BaMg4GeAs2 (#194) | r2SCAN+rVV10 | E_f -0.84 eV/atom
CaUF6 (Amm2) | r2SCAN+U (remark: the magnetic order is undecided) | total magnetic moment per atom 0.25 Bohr magnetons per atom